Computed values

a-In–Ga–Zn–O with cation ratio In:Ga:Zn = 2:1:1, O atom (bonded to 2 In and 2 Zn; 2.49 Å from the defect) at interstitial H (charge -1; as H on metal; nearest metals Zn at 1.7 Å, In at 1.9 Å, In at 2.6 Å, Zn at 2.7 Å and In at 3.0 Å); DFT-r2SCAN (remark: not checked against measurements; a learned potential made the glass; usually not the lowest form at this charge; without the cell's charged background, about 0.2 eV higher per unit of positive charge; with the core hole its sign may differ); ΔE_B(O 1s, initial state) with respect to the pristine-film O average: -0.59 eV; initial-state oxygen 1s core-electron binding energy minus that of the same atom without the defect: -0.40 eV
Pd2In3 in P-3m1; r²SCAN + spin-orbit coupling (remark: not checked against measurements); EPC constant λ: 0.247; λ_tr along the a axis: 0.260; transport electron-phonon coupling constant λ_tr along c: 0.245; Allen-Dynes logarithmic average phonon frequency: 11.3 meV
methylated amorphous SiO2 with 2.8 Si-CH3/nm² and 1.4 OH/nm² (model of SiOCH), H2 adsorbed on a full inhibitor layer of methanesulfonic acid (bound by MeSO3H + OH* → CH3SO3* + H2O; 0.7 per nm²), 10 Pa gas pressure, 1.45 nm² cell; transition-state theory on optB88-vdW//r²SCAN+rVV10 (remark: r2SCAN+rVV10 missed its lab check on layers' densities and losses; one patch of a glass that a learned potential made; the slab may have a lower form); log10 of the equilibrium fractional coverage of the molecular (non-dissociated) precursor state at 250 °C, ignoring its reactions: -6.3
perovskite SrTiO3 with 1 Ba for Sr in 4 formula units, (110) film at -2% biaxial strain, space group Pmm2; HSE06 on r²SCAN+rVV10 geometries (remark: not checked against measurements; for one orientation of the dopants; its symmetry isn't settled); computed band gap: 3.42 eV
gaseous NiCp(allyl), name: (allyl)(cyclopentadienyl)nickel; binary-encounter-Bethe (BEB) theory on Hartree-Fock orbitals with an ωB97M-V threshold (remark: not checked against measurements; its ionization threshold is unsure; Hartree-Fock's electronic state may differ from DFT's); total cross section for ionization by electron impact at 50 eV: 18.3 Å²; total cross section for ionization by electron impact at 70 eV: 19.8 Å²; total cross section for ionization by electron impact at 100 eV: 19.8 Å²; total cross section for ionization by electron impact at 200 eV: 16.5 Å²; total cross section for ionization by electron impact at 500 eV: 10.2 Å²; total cross section for ionization by electron impact at 1000 eV: 6.34 Å²
non-crystalline InGaZnO4 carrying 6.9 OH per nm² of surface, surface O atom (bonded to Ga, and to Ta of the adsorbate; 1.0 Å below the adsorbate-free surface's top heavy atom) beside reacted TaCl5 (split into Cl4Ta (on In and O) and Cl (on Ga)), adsorbed at a surface density of 0.86 × 10¹⁴ per cm²; PBEsol ΔSCF on r²SCAN+rVV10 geometries (remark: its lab check passed, but had no case like this; one small patch, and a learned potential made the glass; the surface is metastable, as it has a lower form; other products may be lower); O 1s XPS peak position on a binding-energy scale zeroed at the adsorbate-free surface's vacuum level and calibrated with one measured line: 535.39 eV; oxygen 1s core-electron binding energy shift (ΔCEBE) from the same level in the substrate: 0.75 eV
bare (100)-oriented TiN relative to amorphous Si3N4 with surface group densities of 4.3 nm⁻² for NH2 and 4.3 nm⁻² for NH, initial uptake of bis(ethylcyclopentadienyl)ruthenium after the inhibitor butylamine (100 Pa; a full layer wherever it stays), precursor pressure of 10 Pa; transition-state theory on optB88-vdW//r²SCAN+rVV10 (no better than guessing on published processes) (remark: r2SCAN+rVV10 missed its lab check on sticking probabilities; first steps on ideal surfaces, not a film's selectivity; one patch of a glass that a learned potential made; the limits are for a further step that takes 1 s or no time; the slab has a lower form; this approach missed its lab check on selectivity; uptake on Si3N4 is rough; uptake on TiN(100) is rough); lower end of the estimated range of log10 of the TiN(100) versus Si3N4 uptake-rate ratio at 150 °C: -31.6; upper bound of the log10 uptake-rate ratio of TiN(100) to Si3N4 at 150 °C: -12.7
V_O filled by two H in amorphous In-Ga-O, In:Ga = 3:1, over 8 sampled electron-trap-capable sites, E_C − E_F = 0 eV; DFT-HSE06 (remark: a learned potential made the glass; not checked against measurements); site fraction with stable q = +2: 100 %
gaseous La(iPrCp)⁻, doublet, anion of: (isopropylcyclopentadienyl)lanthanum; ωB97X-D3(BJ); minimum La–C distance between central atom and ligand: 2.723 angstrom; longest center-to-ligand La–C distance: 2.804 angstrom
zinc-blende SiGe in F-43m, interstitial Si, an ordered alloy, charge -1, spin 1/2, about C1 symmetry, nucleus: Si with 1 Si at 2.35 Å and 3 Ge at 2.41 Å, 4.34 Å from the atom with the most spin; DD-PBE0 on HSE06 geometries (remark: the state is in doubt; probably depends on the cell's size; the isotropic part lacks core polarization); ²⁹Si isotropic hf coupling (A_xx + A_yy + A_zz)/3: -101 MHz; anisotropic ²⁹Si hyperfine constant b (A∥ = a + 2b): -2.36 MHz
amorphous HfO2 with 6.7 F per nm², reaction Hf(CH3)3* + F* → Hf vacancy + HfF(CH3)3(g) at a top Hf atom (originally bonded to 5 F and 1 O), 1.19 nm² cell; HSE06-D3(BJ)//r²SCAN+rVV10 (remark: not checked against measurements; one patch of a glass that a learned potential made; the surface is metastable, as it has a lower form); desorption energy of the volatile etch product: 3.49 eV
non-crystalline Al2O3 carrying 7.2 OH per nm² of surface, surface O atom (bonded to H and 2 Al; donating an H bond to O; 2.5 Å below the adsorbate-free surface's top heavy atom) beside intact adsorbed HfF4, adsorbed at a surface density of 0.90 × 10¹⁴ per cm²; PBEsol ΔSCF on r²SCAN+rVV10 geometries (remark: its lab check passed, but had no case like this; one small patch, and a learned potential made the glass; the surface is metastable, as it has a lower form; a bond of the surface opens); O 1s XPS peak position on a binding-energy scale zeroed at the adsorbate-free surface's vacuum level and calibrated with one measured line: 538.01 eV; oxygen 1s core-electron binding energy shift (ΔCEBE) from the same level in the substrate: 1.96 eV
initially bare NiAl(110), after adsorbing 17.3 S per nm², removal of one surface atom as Ni(g), 0.92 nm² cell; rev-vdW-DF2//r²SCAN+rVV10 (remark: not checked against measurements; a rebuilt layer, which a real surface needn't reach; an upper bound; r2SCAN+rVV10's magnetism here may be an artefact); lowest-energy removal cost among the sites examined, any ligands taken off the surface: 4.96 eV
β-Si3N4 in P63/m, Ge on Si's site next to Si on N's site, charge +3, Cs symmetry, local vibrational mode: the 2nd highest of 4, mostly of atoms other than the defect's Si, in a phonon gap; RPBE at r²SCAN's lattice (remark: its lab check passed, but had no case like this); harmonic vibrational frequency: 802 cm^-1
Mg-doped polar orthorhombic Hf0.5Zr0.5O2 (Pca2₁) with Mg on 3.12% of cation sites and charge-compensating vacancies on 1.56% of O sites, film orientation (111), biaxial strain +2%, one Zr16Hf15MgO63 SQS, switching path: uniform, polar ↔ spacer layer swap; r²SCAN+rVV10; mean anion displacement relative to the cations: 0.502 angstrom; effective charge of an anion over its travel: -1.95 e
single Cu adatom at a close-packed step on Cu(100) with 50% Mg in the edge row, at every other site; r²SCAN+rVV10 (remark: the adatom is metastable, as it's lower once it enters or rearranges the surface; the added element's arrangement is assumed); ΔE(terrace → step foot): -0.556 eV
gas-phase dissociative electron attachment e⁻ + Hf(NMe2)2(OiPr) → Hf(NMe2)(OiPr) + NMe2⁻; ωB97M-V//ωB97X-D3(BJ) (remark: not checked against measurements); E_th (thermochemical, 0 K): 3.17 eV
process SiH3(NiPr2)(g) + e⁻ → SiH3(g) + NiPr2⁺(g, rearranged) + 2e⁻; PBE0-D3(BJ)//ωB97X-D3(BJ) (remark: not checked against measurements); E_th (thermochemical, 0 K): 8.70 eV
the asymmetric 43.2° grain boundary (5 -8 4)/(-10 -2 1) (Σ35) in fcc Al; DFT-PBEsol (remark: not checked against measurements; a lower structure may exist; sensitive to the k-points); grain boundary energy: 0.64 J m-2
BiCl2 + Cl⁻ channel of DEA to gaseous BiCl3; B2GP-PLYP-D3(BJ)//ωB97X-D3(BJ) (remark: not checked against measurements); E_th (thermochemical, 0 K): -0.46 eV
gas-phase reaction IrCl(NH2)⁻ → Ir(NH2) + Cl⁻; ωB97M-V//ωB97X-D3(BJ) (remark: not checked against measurements); dissociation energy at 0 K: 2.55 eV
CCCC* dissociation to 2 C2* on the Al termination of RuAl(100); harmonic transition-state theory on r²SCAN+rVV10//rev-vdW-DF2 (remark: the same calculation in rev-vdW-DF2 missed its lab check on barriers); log10 k_fwd (s⁻¹) at 200 °C: 9.4; log10 k_fwd (s⁻¹) at 300 °C: 10.1; log10 k_fwd (s⁻¹) at 400 °C: 10.5; log10 k_b (s⁻¹ per site, unit coverages) at 300 °C: 6.7
2-atom Au cluster on H-passivated Si(111) with one H per surface Si atom, putative ground state, reactive adsorption included; DFT-PBEsol (remark: the same calculation in r2SCAN+rVV10 missed its lab check; it reacts with the surface, and a lower structure may well be missing); binding energy per atom relative to isolated adatoms (positive = bound): 1.21 eV; excess energy per atom relative to the bulk metal: 1.02 eV; average energy per atom needed to remove all atoms of the cluster from the surface to vacuum as free atoms: 2.71 eV
amorphous Ga-Zn-O with Ga:Zn = 1:2, O atom (bonded to 3 Ga; 3.79 Å from the defect) at interstitial H (charge +1; as a hydroxyl; nearest metals Zn at 2.5 Å, Zn at 2.5 Å, Zn at 2.7 Å, Zn at 2.9 Å and Zn at 3.2 Å); LAK on r²SCAN geometries (remark: such values missed their lab check; a learned potential made the glass; includes a lasting rearrangement of the glass); oxygen-17 quadrupolar coupling C_Q: 4.33 MHz
4H-carborundum, carbon self-interstitial adjacent to a substitutional boron impurity at the silicon site (C_i–B_Si), 4H polytype, charge 0, Cs symmetry, atom: the defect's B, with 3 C as neighbours; DFT-r2SCAN; highest local vibrational mode (LVM) frequency with only this atom allowed to move: 1064 cm^-1; middle principal Einstein frequency of the atom with the rest of the lattice held fixed: 822 cm^-1; ν̃_E (softest axis, all other atoms fixed): 600 cm^-1
amorphous In-Zn-O with In:Zn = 1:1, O atom (bonded to 2 In and 1 Zn; 2.77 Å from the defect) at an O vacancy holding two H (charge +2; as one H on metal and a hydroxyl; the missing O was bonded to 4 In; nearest metals In at 2.0 Å, In at 2.1 Å, In at 2.4 Å, In at 2.6 Å and In at 3.5 Å); DFT-r2SCAN (remark: not checked against measurements; a learned potential made the glass; without the cell's charged background, about 0.2 eV higher per unit of positive charge; with the core hole its sign may differ); ΔE_B(O 1s, initial state) with respect to the pristine-film O average: -0.21 eV; initial-state oxygen 1s core-electron binding energy minus that of the same atom without the defect: 0.15 eV
gas-phase reaction GeI4 → GeI3 + I; r²SCAN-D4//PBE0-D3(BJ); bond dissociation enthalpy at 298 K: 202.6 kJ mol⁻¹
C-type yttrium sesquioxide, oxygen self-interstitial adjacent to the oxygen self-interstitial (O_i–O_i), lowest-energy configuration for each charge state; DD-r²SCAN (remark: the pair may not be bound; not checked against measurements); relaxation volume for q = +2, E_F at the VBM: 18.8 Å3; relaxation volume at charge +2, Fermi level at the bottom of the conduction band: 28.1 Å3
Ta in Im-3m, interstitial N, in the lowest form on its migration path; DFT-r2SCAN (remark: the same calculation in PBEsol missed its lab check); algebraically smallest eigenvalue of P_ij, the elastic dipole tensor (positive if the crystal expands): 5.3 eV; middle principal value of the elastic dipole tensor P_ij (positive = expands the crystal): 5.3 eV; elastic dipole tensor, max. principal value (> 0 for expansion): 13.5 eV
bare Ru(0001), reaction [C4H7O]* + Ru(tmm)(CO)3 → [C4H7O]Ru(tmm)(CO)2* + CO (Ru(tmm)(CO)3 = tricarbonyl(trimethylenemethane)ruthenium) at a full inhibitor layer of butanal (bound by butanal → C4H7O* + ½ H2; 3.8 per nm²), less one molecule per cell,, 1.57 nm² cell; rev-vdW-DF2//r²SCAN+rVV10 (remark: not checked against measurements); ΔE_r for forming the adsorbed products from the non-interacting reactants: -0.92 eV
otherwise clean Ge(001)-2×1, reaction BH2* → BH* + H* (decomposition of an adsorbed fragment; the group's H moves to a surface Ge atom that is three or more bonds from its site, and its B atom bonds to a surface Ge atom that is two bonds from its site) at the two atoms of one dimer (Ge-BH2 and Ge-H), 2.56 nm² cell; transition-state theory on r²SCAN+rVV10 (remark: this method missed its lab check on barriers; a state with two lone dangling bonds may have a lower, spin-polarized form; the surface rearranged as it relaxed); log10[k(300 °C)/s⁻¹]: -3.4; log10[k(400 °C)/s⁻¹]: -0.9; log10[k(500 °C)/s⁻¹]: 0.9
Si adatom on the Lu-terminated (010) surface of CrB-type LuSi, lowest-energy termination, no surface reconstruction; r²SCAN + transition-state theory with r²SCAN vibrations (remark: this method missed its lab check on pure metals' adatoms; this ideal face wouldn't be stable in equilibrium); log10 of the defect diffusivity perpendicular to [001] in cm²/s at 300 °C: -20.7